Formula  System  Method  Remark  Result
the reaction CH3OH* → CH3O* + H* on Mo(110) precovered with 2.3 acac per nm²  1.75 nm² cell, acac: acetylacetonate  rev-vdW-DF2  the layer has a lower arrangement that the search missed; the barrier may be too high, as the path starts above the reactants' lowest state  length of the breaking O-H bond in the transition state 1.18 Å; magnitude of the imaginary vibrational wavenumber at the saddle point, slab kept rigid 1011 1/cm; net adsorbate charge at the transition state from Bader analysis -0.32 e; zero-point vibrational energy correction to the forward reaction barrier -0.19 eV
CH3CH(CH3)OH(ads) → CH3CH(CH3)O(ads) + H(ads) on Ir(111) at a CH2CHCH2 precoverage of 2.9 nm⁻²  supercell area of 1.03 nm²  rev-vdW-DF2  -  length of the breaking O-H bond in the transition state 1.43 Å; magnitude of the imaginary vibrational wavenumber at the saddle point, slab kept rigid 921 1/cm; net adsorbate charge at the transition state from Bader analysis -0.23 e; zero-point vibrational energy correction to the forward reaction barrier -0.20 eV
reaction H2O* + O* → 2 OH* on Al/Cu-terminated θ-CuAl2(101)  -  rev-vdW-DF2  -  length of the breaking O-H bond in the transition state 1.31 Å; H-O separation at the saddle point for the nascent bond 1.15 Å; magnitude of the imaginary vibrational wavenumber at the saddle point, slab kept rigid 208 1/cm; net adsorbate charge at the transition state from Bader analysis -1.88 e; zero-point vibrational energy correction to the forward reaction barrier -0.08 eV
HCOOH* → HCOO* + H* on EtCp-precovered Rh(211) (1.7 EtCp/nm²)  supercell area of 1.78 nm²  rev-vdW-DF2  -  length of the breaking O-H bond in the transition state 1.43 Å; magnitude of the imaginary vibrational wavenumber at the saddle point, slab kept rigid 700 1/cm; net adsorbate charge at the transition state from Bader analysis -0.35 e; zero-point vibrational energy correction to the forward reaction barrier -0.19 eV